| compound | space group | system | method | volume [Å³ per atom] |
|---|---|---|---|---|
| ZrHf3O8 | P-4m2, #115 | -2.4% biaxial strain in the (001) plane | DFT-LDA | 10.2 |
| SbGa3N2AsP | Cm | - | DFT (PBE) | 18.2 |
| Na2KBN2 | I4/mmm, #139 | - | PET-OMat-S (machine-learned potential) | 15.7 |
| TiSrY2O6 | R32, #155 | - | DFT (PBEsol) | 14.5 |
| NbWAl10 | P312 | - | MACE-MPA-0 (machine-learned potential) | 15.4 |
| CuCoW6 | Pm-3, #200 | - | EAM (force field) | 15.7 |
| Ni2CoMn | Pmmm, #47 | -1% uniaxial strain along [100] | DFT (PBEsol) | 10.6 |
| SnSi7C8 | Cm, #8 | -0.5% biaxial strain in the (001) plane | MACE-MPA-0+D3(BJ) (machine-learned potential) | 10.9 |